Relaxed structures from a DFT study of the reaction TiCl4* → TiCl3* + Cl* on Al-terminated Al3Ti(110) precovered with 3.6 CH3CH(CH2)CH3 per nm²

They can include metastable forms and reference structures, such as a clean host or a free molecule. Learned potentials proposed many of the starting structures, and made any amorphous part.

A slab (Al66C20H45Ti18), relaxed in rev-vdW-DF2 with the first 48 atoms held:
149
Lattice="10.842 0 0 -2.7105 12.9145 0 0 0 27.5" pbc="T T F"
Al 1.355 2.152 6
Al 4.066 2.152 6
Al 6.776 2.152 6
Al 9.487 2.152 6
Al -1.355 6.457 6
Al 1.355 6.457 6
Al 4.066 6.457 6
Al 6.776 6.457 6
Al -1.355 10.762 6
Al 1.355 10.762 6
Al 4.066 10.762 6
Al 6.776 10.762 6
Al 0 0 7.355
Ti 2.711 0 7.355
Al 5.421 0 7.355
Ti 8.132 0 7.355
Ti 0 4.305 7.355
Al 2.71 4.305 7.355
Ti 5.421 4.305 7.355
Al 8.132 4.305 7.355
Al 0 8.61 7.355
Ti 2.711 8.61 7.355
Al 5.421 8.61 7.355
Ti 8.131 8.61 7.355
Al 1.355 2.152 8.71
Al 4.066 2.152 8.71
Al 6.776 2.152 8.71
Al 9.487 2.152 8.71
Al -1.355 6.457 8.71
Al 1.355 6.457 8.71
Al 4.066 6.457 8.71
Al 6.776 6.457 8.71
Al -1.355 10.762 8.71
Al 1.355 10.762 8.71
Al 4.066 10.762 8.71
Al 6.776 10.762 8.71
Ti 0 0 10.066
Al 2.711 0 10.066
Ti 5.421 0 10.066
Al 8.132 0 10.066
Al 0 4.305 10.066
Ti 2.71 4.305 10.066
Al 5.421 4.305 10.066
Ti 8.132 4.305 10.066
Ti 0 8.61 10.066
Al 2.711 8.61 10.066
Ti 5.421 8.61 10.066
Al 8.131 8.61 10.066
Al 1.358 2.158 11.323
Al 6.78 2.158 11.336
Al 6.794 6.46 11.348
Al 4.056 10.764 11.349
Al -1.346 6.467 11.404
Al 1.362 6.468 11.368
Al 6.754 10.762 11.351
Al 4.066 2.149 11.486
Al 9.498 2.142 11.493
Al 4.081 6.442 11.477
Al -1.383 10.773 11.465
Al 1.351 10.776 11.463
Ti 5.466 4.291 12.731
Ti 8.114 8.614 12.736
Ti 5.389 12.905 12.737
Ti 2.675 0.003 12.752
Ti 0.024 4.339 12.756
Ti 2.717 8.612 12.761
Al 5.38 0.016 12.949
Al 2.751 4.337 12.956
Al 8.174 4.274 12.97
Al 5.407 8.528 12.986
Al 0.004 8.764 13.011
Al 8.099 12.902 13.008
Al 1.328 2.155 13.909
Al 6.751 2.169 13.94
Al -1.334 6.5 14.049
Al 1.349 6.518 13.996
Al 6.843 6.463 13.959
Al 4.084 10.724 13.953
Al 6.726 10.754 13.962
Al 4.082 6.46 14.328
Al 4.036 2.237 14.365
Al 9.466 2.201 14.356
Al -1.422 10.769 14.35
Al 1.414 10.927 14.379
H 3.75 12.838 15.896
H 8.214 4.542 16.035
H 3.798 4.861 16.212
C 4.393 5.788 16.229
H 5.443 5.45 16.304
C -1.444 10.371 16.345
H 1.737 1.444 16.424
C 3.842 1.96 16.369
C 9.415 2.018 16.377
H 1.795 3.943 16.401
H 7.622 9.13 16.389
H -0.668 9.586 16.41
C 1.741 10.944 16.399
H 6.875 11.543 16.428
H 4.272 0.948 16.453
H 9.41 0.926 16.547
H 2.466 7.895 16.627
H 3.814 10.345 16.574
H 7.303 2.339 16.744
H 4.992 8.455 16.736
H 1.304 9.979 16.717
H -0.464 2.385 16.769
H 1.072 11.719 16.812
H 4.543 2.635 16.896
H -1.048 11.24 16.9
C 3.742 12.466 16.934
C 8.136 9.859 17.048
C 2.476 1.967 17.075
C 8.321 4.2 17.078
C 3.123 11.075 17.056
C 8.275 2.674 17.17
H 1.89 6.314 17.22
C 1.964 3.383 17.337
C 7.17 11.001 17.348
H 4.781 12.466 17.293
C 2.597 7.137 17.419
H 5.891 0.276 17.545
H 9.286 4.582 17.456
C 4.041 6.635 17.453
C 5.04 7.781 17.61
H 7.517 4.665 17.671
H 6.069 7.393 17.673
H 6.248 10.641 17.831
H 1.015 3.371 17.895
H 2.696 3.943 17.941
H 7.643 11.746 18.012
H -1.699 8.252 18.134
H 2.847 0.146 18.241
H 4.142 5.984 18.347
C 8.511 9.13 18.345
C 2.525 1.187 18.396
H 2.307 7.596 18.377
H 4.844 8.379 18.513
C 3.042 10.717 18.548
C 8.309 2.241 18.642
H 8.279 1.146 18.744
H 2.636 9.71 18.706
H 1.536 1.169 18.884
H 7.619 8.787 18.893
H -1.761 9.8 19.01
H 4.032 10.773 19.032
H 3.239 1.659 19.092
H 9.238 2.597 19.12
H 2.379 11.433 19.062
H 7.458 2.661 19.203
